Computed values

Within PET-MAD-S 1.6 (machine-learned potential), triclinic MgGaF₅ in P-1 is found to have an E_form of -3.15 eV atom⁻¹.
Within DFT (r2SCAN), trigonal Ca₂PdAu₃In₂ in P3m1 (P = 1 GPa) is found to have a ΔV/V of -1.240 %.
Within DFT (PBEsol), monoclinic In₂TiF₆ in C2/m is found to have an a of 6.636 angstrom, a b of 7.482 angstrom, a lattice parameter c of 6.629 angstrom, a ρ_calc of 4.251 g cm⁻³, a mean nearest-neighbor separation of 2.018 angstrom and an interaxial angle β in the conventional cell of 111.7 deg.
monoclinic SnCu₂SbBi₂ in Cm was studied in PET-MAD-S 1.6 (machine-learned potential), where its volume equals 24.5 Å^3/atom.
Fe2PdCo6 in C2/m was studied in SevenNet-0 (machine-learned potential), where its bulk elastic modulus equals 186 GPa.
rhombohedral In₄NAs₂Sb in R3m (-1% uniaxial deformation along [0001]) was studied in DFT (r2SCAN), where its near-Fermi-level density of states (DOS, window half-width ≈ 0.2 eV) equals 0.110 states/eV per atom, its strain energy per atom equals 0.871 meV atom⁻¹ and its applied uniaxial stress (σ > 0 for tension) equals -0.960 GPa.
Within DFT (r2SCAN), orthorhombic NiCuAl in Imma (P = 4.5 GPa) is found to have a longest Ni–neighbour distance in the first coordination sphere of 2.393 angstrom and a ΔV/V of -2.526 %.
Sn3Sb6Te11Se in Cm was studied in PET-OMat-S (machine-learned potential) (remark: doubtful: it includes the strain energy of another functional's geometry), where its E_form equals -0.19 eV atom⁻¹.
orthorhombic C₃Si in Pmma ((001) biaxial strain, ε = +1.5%) was studied in rSCAN, where its volume equals 8.2 Å^3/atom.
Ti2Ni4ZnAl in P-3m1 was studied in DFT (PBEsol), where its elastic stiffness constant C33 equals 272.6 GPa, its elastic stiffness constant C44 equals 37.82 GPa, its Poisson's ratio (Voigt–Reuss–Hill average) equals 0.356, its aggregate compressional wave velocity V_P equals 5.962 km/s, its transverse wave speed c_T in a polycrystalline solid equals 2.820 km/s and its Debye temperature from elastic constants equals 403.3 K.
rhombohedral MgTi₃Cu₄ in R-3m was studied in DFT (PBEsol), where its elastic stiffness constant C13 equals 76.10 GPa, its elastic stiffness constant C33 equals 226.4 GPa, its elastic stiffness constant C44 equals 38.92 GPa, its highest spin magnetic moment among all atomic sites equals 0.599 Bohr magnetons, its Poisson's ratio (Voigt–Reuss–Hill average) equals 0.345 and its aggregate compressional wave velocity V_P equals 5.462 km/s.
Sc2O3 in Pbca (+3.6% biaxial strain in the (100) plane) was studied in hybrid DFT (HSE06) (remark: doubtful: two programs disagree under PBEsol), where its strain energy per atom equals 27.83 meV atom⁻¹.
Within r²SCAN+D3(BJ), ZrTi2Se6 in C2/m (+1% biaxial strain in the (001) plane) is found to have a longest Se–neighbour distance in the first coordination sphere of 2.674 angstrom and a lattice strain perpendicular to the (001) planes of -1.012 %.
Within PBEsol+DMFT, hexagonal Mn₂C in P6₃/mmc is found to have a largest local d moment surviving at long times in the paramagnet of 0.187 Bohr magnetons, a max. d-shell μ_inst of 1.936 Bohr magnetons and a m*/m_band of 1.355.
tetragonal LiO₄Cl in P4₂/nmc was studied in DFT (LDA), where its theoretical minimum direct energy gap equals 5.416 eV.
delta-Gd₆UO₁₂ was studied in DFT (r2SCAN), where its net magnetization equals 2.21 μ_B/atom.